Compound  Symmetry  Case  Theory  Remark  Work function φ [eV]
CrPd2Au6  C2/m  (010) slab, 7.9 Å thick layer  TASK  not the ground state  4.5
TaPd2  Immm  (010) slab, 3.8 Å thick layer  r2SCAN+SOC  -  5.1
Hf2RhAu3  P4mm  (110) slab, 9.8 Å thick layer  HSE06  -  4.6
NaCd4P3  R-3m  (11-20) slab, 6.5 Å thick layer  PBEsol  doubtful  4.7
TaNi3  R-3m  (0001) slab, 12.8 Å thick layer  PBEsol  -  5.1
Ni6SnTeSe  I4mm  (100) slab, 5.6 Å thick layer  LDA  doubtful: the cells may differ in a second way, such as a distortion that only some of them made, so their differences needn't come from the stated change  4.6
ScNi2Sb  P6_3/mmc  (10-10) slab, 3.6 Å thick layer  LDA  -  3.6
BaMgPtGe2  I-4m2  (100) slab, 8.8 Å thick layer  HSE06  -  3.2
Ti5WRu4  P4/mmm  (110) surface, 8.6 Å film  r2SCAN+SOC  -  4.6
CaNiAl  Pbcm  (010) slab, 3.7 Å thick layer  PBEsol  -  2.5
LaY2In  I-4m2  (100) slab, 7.1 Å thick layer  HSE06  -  3.0
ZrAu  P4/mmm  (101) slab, 9.8 Å thick layer  r²SCAN  -  4.2
Mg3In2Ga  Cmmm  (010) slab, 6.8 Å thick layer  PBEsol  -  3.9
MoNi5  Cmmm  (100) slab, 7.1 Å thick layer  SCAN+rVV10  -  4.9
Sc3RuPt2  P-3m1  (10-10) slab, 7.9 Å thick layer  PBEsol  -  3.6
Hf4Pd  I4/mmm  (110) surface, 6.8 Å film  r²SCAN  -  3.9
MgRuGa  -  (110) film, about 14 Å thick, with In for the outermost Ga  optB88-vdW  -  4.1
Ti4VGa5  P4/mmm  (101) slab, 8.1 Å thick layer  r2SCAN+D3(BJ)-ATM  doubtful  4.1
TaNbAgS4  -  sheet  optB86b-vdW  doubtful  5.9
Ti5NbAl6  Immm  (001) surface, 5.9 Å film  HSE06  -  4.2
Y2Au2Bi  P4/mbm  (100) slab, 11.8 Å thick layer  EV93  -  3.1
NbMo2Al8  C2/m  (100) slab, 13.6 Å thick layer  r²SCAN  -  3.9
Mg3Zn2In  P4/mmm  (110) slab, 4.6 Å thick layer  PBEsol+D3  -  3.9
Sc4PtIn3  P4/mmm  (110) surface, 6.8 Å film  AM05  -  3.3